First-principles data

| formula | space group | method | result |
|---|---|---|---|
| orthorhombic Hf2Zr6Co3Au | C222, no. 21 | r2SCAN | Hf 5d PDOS at E_F (states/eV/Hf atom) 0.94; Zr 4d PDOS at E_F (states/eV/Zr atom) 1.09; Co 3d PDOS at E_F (states/eV/Co atom) 0.69; Au 5d PDOS at E_F (states/eV/Au atom) 0.11 |
| orthorhombic MnAs2 | Pnnm, no. 58 | r2SCAN | Mn 3d PDOS at E_F (states/eV/Mn atom) 0.42; As 4s PDOS at E_F (states/eV/As atom) 0.021; As 4p PDOS at E_F (states/eV/As atom) 0.21 |
| monoclinic IrTe5 | C2/m, no. 12 | r2SCAN+rVV10 | Ir 5d PDOS at E_F (states/eV/Ir atom) 0.35; Te 5s PDOS at E_F (states/eV/Te atom) 0.036; Te 5p PDOS at E_F (states/eV/Te atom) 0.46 |
| tetragonal HfTi2Ag | P4/mmm, no. 123 | r2SCAN | Hf 5d PDOS at E_F (states/eV/Hf atom) 0.24; Ti 3d PDOS at E_F (states/eV/Ti atom) 0.99; Ag 4d PDOS at E_F (states/eV/Ag atom) 0.040 |
| tetragonal TiCrNi14 | P4/mmm, no. 123 | r2SCAN | Ti 3d PDOS at E_F (states/eV/Ti atom) 0.36; Cr 3d PDOS at E_F (states/eV/Cr atom) 1.09; Ni 3d PDOS at E_F (states/eV/Ni atom) 1.17 |
| SrIn5Ga2 | Immm | r2SCAN | Sr 4d PDOS at E_F (states/eV/Sr atom) 0.29; In 5s PDOS at E_F (states/eV/In atom) 0.11; In 5p PDOS at E_F (states/eV/In atom) 0.26; Ga 4s PDOS at E_F (states/eV/Ga atom) 0.067; Ga 4p PDOS at E_F (states/eV/Ga atom) 0.19 |
| Ca4PtAg | P4/mmm | r2SCAN | Ca 3d PDOS at E_F (states/eV/Ca atom) 0.29; Pt 5d PDOS at E_F (states/eV/Pt atom) 0.059; Ag 4d PDOS at E_F (states/eV/Ag atom) 0.016 |
| hexagonal Pt2HfAl | P63/mmc, no. 194 | r2SCAN | Hf 5d PDOS at E_F (states/eV/Hf atom) 0.62; Pt 5d PDOS at E_F (states/eV/Pt atom) 0.16; Al 3p PDOS at E_F (states/eV/Al atom) 0.48 |
| orthorhombic Pt5Cu2Al | Pbam, no. 55 | r2SCAN | Pt 5d PDOS at E_F (states/eV/Pt atom) 0.57; Cu 3d PDOS at E_F (states/eV/Cu atom) 0.30; Al 3p PDOS at E_F (states/eV/Al atom) 0.27 |
| tetragonal Ta4AlGe | P4/mcc, no. 124 | r2SCAN | Ta 5d PDOS at E_F (states/eV/Ta atom) 0.67; Al 3p PDOS at E_F (states/eV/Al atom) 0.059; Ge 4s PDOS at E_F (states/eV/Ge atom) 0.011; Ge 4p PDOS at E_F (states/eV/Ge atom) 0.051 |
| orthorhombic Sc2NiRhAl4 | Amm2, no. 38 | r2SCAN | Sc 3d PDOS at E_F (states/eV/Sc atom) 0.92; Ni 3d PDOS at E_F (states/eV/Ni atom) 0.34; Rh 4d PDOS at E_F (states/eV/Rh atom) 0.32; Al 3p PDOS at E_F (states/eV/Al atom) 0.39 |
| monoclinic InSn5Te6 | C2/m, no. 12 | r2SCAN+rVV10 | In 5s PDOS at E_F (states/eV/In atom) 0.72; In 5p PDOS at E_F (states/eV/In atom) 0.070; Sn 5s PDOS at E_F (states/eV/Sn atom) 0.075; Sn 5p PDOS at E_F (states/eV/Sn atom) 0.18; Te 5s PDOS at E_F (states/eV/Te atom) 0.019; Te 5p PDOS at E_F (states/eV/Te atom) 0.26 |
| tetragonal Y2Ni3PtGe4 | P-4m2, no. 115 | r2SCAN | Y 4d PDOS at E_F (states/eV/Y atom) 0.50; Ni 3d PDOS at E_F (states/eV/Ni atom) 0.47; Pt 5d PDOS at E_F (states/eV/Pt atom) 0.34; Ge 4s PDOS at E_F (states/eV/Ge atom) 0.040; Ge 4p PDOS at E_F (states/eV/Ge atom) 0.26 |
| Ca3RhIn3Ge2 | P-62m | r2SCAN | Ca 3d PDOS at E_F (states/eV/Ca atom) 0.47; Rh 4d PDOS at E_F (states/eV/Rh atom) 0.64; In 5s PDOS at E_F (states/eV/In atom) 0.086; In 5p PDOS at E_F (states/eV/In atom) 0.62; Ge 4s PDOS at E_F (states/eV/Ge atom) 0.019; Ge 4p PDOS at E_F (states/eV/Ge atom) 0.54 |
| Mn5Al | Cmmm | r2SCAN | Mn 3d PDOS at E_F (states/eV/Mn atom) 0.57; Al 3p PDOS at E_F (states/eV/Al atom) 0.32 |
| hexagonal ErPdZn | P-62m, no. 189 | r2SCAN | Er 5d PDOS at E_F (states/eV/Er atom) 1.11; Pd 4d PDOS at E_F (states/eV/Pd atom) 0.15; Zn 3d PDOS at E_F (states/eV/Zn atom) 0.008 |
| rhombohedral Sc8PTe4S3 | R-3m, no. 166 | r2SCAN | Sc 3d PDOS at E_F (states/eV/Sc atom) 0.63; P 3p PDOS at E_F (states/eV/P atom) 0.033; Te 5s PDOS at E_F (states/eV/Te atom) 0.004; Te 5p PDOS at E_F (states/eV/Te atom) 0.060; S 3p PDOS at E_F (states/eV/S atom) 0.026 |
| monoclinic AgBi2SbTe4 | P2/m, no. 10 | r2SCAN+rVV10 | Te 5p PDOS at E_F (states/eV/Te atom) 0.20 |
| tetragonal LaCu2Zn9 | I41/amd, no. 141 | r2SCAN | La 5d PDOS at E_F (states/eV/La atom) 0.81; La 4f PDOS at E_F (states/eV/La atom) 0.075; Cu 3d PDOS at E_F (states/eV/Cu atom) 0.066; Zn 3d PDOS at E_F (states/eV/Zn atom) 0.005 |
| Zr2PTe2 | R-3m | r2SCAN+rVV10 | Zr 4d PDOS at E_F (states/eV/Zr atom) 0.54; P 3p PDOS at E_F (states/eV/P atom) 0.087; Te 5s PDOS at E_F (states/eV/Te atom) 0.007; Te 5p PDOS at E_F (states/eV/Te atom) 0.21 |
| tetragonal Ti2Mo2Ni | I4/mmm, no. 139 | r2SCAN | Ti 3d PDOS at E_F (states/eV/Ti atom) 0.60; Mo 4d PDOS at E_F (states/eV/Mo atom) 0.24; Ni 3d PDOS at E_F (states/eV/Ni atom) 0.41 |
| tetragonal HfTaIr6 | P4/mmm, no. 123 | r2SCAN | Hf 5d PDOS at E_F (states/eV/Hf atom) 0.14; Ta 5d PDOS at E_F (states/eV/Ta atom) 0.18; Ir 5d PDOS at E_F (states/eV/Ir atom) 0.46 |
| tetragonal Sc2RuAu | P4/mmm, no. 123 | r2SCAN | Sc 3d PDOS at E_F (states/eV/Sc atom) 0.44; Ru 4d PDOS at E_F (states/eV/Ru atom) 0.44; Au 5d PDOS at E_F (states/eV/Au atom) 0.15 |
| orthorhombic Y3Au2Zn9 | Immm, no. 71 | r2SCAN | Y 4d PDOS at E_F (states/eV/Y atom) 1.03; Au 5d PDOS at E_F (states/eV/Au atom) 0.065; Zn 3d PDOS at E_F (states/eV/Zn atom) 0.009 |